{"compound": "CoGeNa2O4(011) surface", "space_group": "Pc", "system": "terminated by half a layer of Na over Na and O, from the bulk band edges", "method": "r2SCAN+U", "ionization energy [eV]": 4.09}
{"compound": "Ba5CaTe6(10-1) surface", "space_group": "C2/m", "system": "terminated by Te over Ba5CaTe4, from the bulk band edges", "method": "HSE06", "ionization energy [eV]": 4.76}
{"compound": "Mg3ZnO4", "space_group": "R-3m", "system": "(01-18) surface, ending in Mg3ZnO4 over Mg3ZnO4, from the bulk band edges", "method": "HSE06", "ionization energy [eV]": 6.00}
{"compound": "cubic In2O3(110) surface", "system": "terminated by In over 3 O, from the bulk band edges", "method": "HSE06", "ionization energy [eV]": 6.96, "measured": "In2O3 (Ia-3): ionisation energy 8.15 eV"}